Computed values

a (112̄0)-oriented CuPt-ordered AlInP₂ surface (8.1 Å thick) was studied in GGA-PBE, where its ionization potential (IP) equals 5.54 eV. A 2D sheet of AlGaTe₂ in P3m1, No. 156 (3 ML) was studied in DFT-LDA (remark: doubtful), where its ionization potential (IP) equals 5.12 eV. a (1 0 0)-oriented polar orthorhombic zirconia surface (7.9 Å thick) was studied in GGA-PBE, where its ionization potential (IP) equals 7.14 eV. The (10-10) surface of Hg3Zn2CdS3Se3 in P31m (12.4 Å film) was studied in DFT-LDA, where its ionization potential (IP) equals 5.71 eV. Within GGA-PBEsol, a 2D sheet of Sn₂GeSSe₅ (remark: doubtful) is found to have an ionization potential (IP) of 5.94 eV. The (1 0 0) face of hafnium titanate (HfTiO₄) in C2/m, No. 12 (15.0 Å thick) was studied in WC, where its ionization potential (IP) equals 5.78 eV. Within DFT-LDA, a 2D sheet of BiSnSbTe₄ in R3m, No. 160 (2 ML) is found to have an ionization potential (IP) of 4.93 eV. Within PW91, the (11-20) surface of PbSiC2 in P3m1 (6.8 Å film) is found to have an ionization potential (IP) of 4.70 eV. Within DFT-LDA, a (112̄0)-oriented SnPbS₂ surface in R3̄m, No. 166 (4.2 Å thick) is found to have an ionization potential (IP) of 4.84 eV. A film, in (110) orientation, of indium antimonide (InSb) (approx. thickness 9 Å, As instead of the outermost Sb) was studied in PBE0@PBE, where its ionization potential (IP) equals 5.35 eV. A 2D sheet of Sn₃HfS₈ in P3̄m1, No. 164 (2 ML) was studied in DFT-LDA, where its ionization potential (IP) equals 6.89 eV. a (0 1 0)-oriented Al₃P₂As surface in Imm2, No. 44 (5.9 Å thick) was studied in r2SCAN meta-GGA, where its ionization potential (IP) equals 5.53 eV.